Simulation summary

crystal & space group & system & theory & work function φ [eV] \\
\hline
Sc$_{3}$GeN(101) slab & P4/mbm & film thickness 7.1 Å & N12 & 2.7 \\